With RPBE, we obtain for GeSi3O8 (space group P321) (P321 order with 12% unlike pairs) (remark: doubtful: it includes the strain energy of another functional's geometry) a configurational energy (P3 ordering taken as zero) of -5.276 meV atom⁻¹.